Simulation summary

orthorhombic Ba2Au3SnSb4 [No. 21], Y_Ba, 1 in every 6 substituted; PBEsol; density of states within about 0.4 eV of the Fermi level: 0.348 states/eV per atom